- HfO$_2$($\bar{1}$11) (monoclinic, hydroxylated, terminal OH 2.3/nm², bridging OH 2.3/nm²), band of the rock of CH3 bonded to In (the higher in wavenumber of 2 such; 2 modes per cell) at the reacting site after the step O-H* + InMe3 → O-InMe2* + CH4, 1.3 nm² per periodic cell: PBEsol (remark: such values missed their lab check in r2SCAN+rVV10; another conformer than in r2SCAN+rVV10; noisy force constants; the product may have lower forms) harmonic freq. (intensity-weighted avg.) 705 cm^-1
- amorphous indium-gallium oxide (1:5 In:Ga), O atom (neighbours Ga at 1.84 Å (which has 4 O), Ga at 1.90 Å (5 O), Ga at 2.00 Å (5 O)), non-defective cell, melt-quench realization 2, spectrum broadened by 1 eV, photon energies calibrated using the experimental ZnO peak: r2SCAN with half a core hole (remark: not checked against measurements; a learned potential made the glass) oxygen K-edge photoabsorption cross section at peak 1 of 3 1.28 Mb, absolute height of the 2nd of 3 peaks in the oxygen K-edge absorption spectrum 0.98 Mb, O K-edge XANES peak cross-section (peak 3 of 3) 0.96 Mb
- AlN, Al-site Mn, μ$_{tot}$(q = +1) = 3 μB, μ$_{tot}$(q = 0) = 4 μB: DD-r2SCAN (remark: such values missed their lab check) emission FWHM at 0 K for electron capture in charge state +1 0.65 eV, emission FWHM at 0 K for hole capture in charge state 0 0.54 eV
- α-quartz SiO2 in P3221, Sn on Si's site next to interstitial Cu, in its lowest form at each charge: HSEsol (remark: not checked against measurements) (2+/+) defect level above the top of the valence band 1.66 eV, d(E$_T$ − E$_V$)/dp, +2/+1 level 75 meV/GPa, pressure coefficient of the depth of the (+2/+1) charge transition level below the conduction band edge 29 meV/GPa